{"formula": "Cu3SnP7", "sg": "P2_1/m", "xc": "r2SCAN, without spin-orbit coupling, averaged at 300 K, over all directions", "average hole effective mass [m_0]": 0.57}
{"formula": "BiAlSe3", "sg": "Ama2", "xc": "a calculation of effective masses (r2SCAN on HSE06+D3's structure, without spin-orbit coupling)", "average hole effective mass [m_0]": 1.13, "effective hole mass m_h* along the direction of smallest mass [m_0]": 0.59, "effective hole mass m_h* along the direction of largest mass [m_0]": 3.62, "hole DOS mass [m_0]": 2.38, "separation ΔE between the top valence band and the next lower band at the hole band edge [eV]": 0.37, "minimum energy spacing between the highest and second-highest valence bands near the band edge [eV]": 0.24}
{"formula": "Zn4Ta2O9", "sg": "P-3c1", "xc": "a calculation of effective masses (r2SCAN on HSE06's structure, without spin-orbit coupling)", "average hole effective mass [m_0]": 1.69, "effective hole mass m_h* along the direction of smallest mass [m_0]": 1.55, "effective hole mass m_h* along the direction of largest mass [m_0]": 2.07, "hole DOS mass [m_0]": 2.76, "separation ΔE between the top valence band and the next lower band at the hole band edge [eV]": 0.32, "minimum energy spacing between the highest and second-highest valence bands near the band edge [eV]": 0.00}
{"formula": "NaLi2AsO4", "sg": "Pmn21", "xc": "r2SCAN+rVV10, averaged at 300 K", "average hole effective mass [m_0]": 5.21}
{"formula": "Cs2SiS3", "sg": "C2/m", "xc": "r2SCAN, averaged at 300 K, over all directions", "average hole effective mass [m_0]": 9.01}
{"formula": "ScO2", "sg": "C2/m", "xc": "r2SCAN+rVV10, averaged at 300 K", "average hole effective mass [m_0]": 2.53}
{"formula": "chalcopyrite BeSnAs2", "sg": "I-42d", "xc": "r2SCAN+rVV10, averaged at 300 K", "average hole effective mass [m_0]": 0.31}
{"formula": "Cd4ZnTe5", "sg": "R3m", "xc": "r2SCAN+rVV10, averaged at 300 K", "average hole effective mass [m_0]": 0.64}